| crystal | space group | system | method | eQV_zz/h at the ¹⁷O nucleus [MHz] | N↑ − N↓ in the atom's Voronoi cell [electrons] |
|---|---|---|---|---|---|
| monoclinic hafnium oxide | - | defect pair of a Sn atom occupying a Hf lattice site and a Si atom occupying a Hf lattice site, charge +1, spin 1/2, about C1 symmetry, nucleus: O with 1 Si at 1.67 Å and 2 Hf at 2.21 to 2.76 Å, 2.14 Å from the atom with the most spin | r²SCAN on HSE06 geometries | 5.60 | 0.336 |
| alpha-Al2O3 | R-3c | Ca on Al's site next to Ge on Al's site, charge +1, spin 1/2, about C1 symmetry, nucleus: O with 3 Al at 1.86 to 1.94 Å, 1 O at 2.12 Å and 1 Ca at 2.14 Å, 2.12 Å from the atom with the most spin | r²SCAN on HSE06 geometries | -5.90 | 0.406 |